Simulation summary

1. AlCd2AgTe4 (space group P1): r2SCAN crystal density 5.453 g/cm3, average nearest-neighbor distance 2.695 Å, cell length a 7.882 Å, cell parameter along the b axis 7.885 Å, unit-cell edge length c 9.085 Å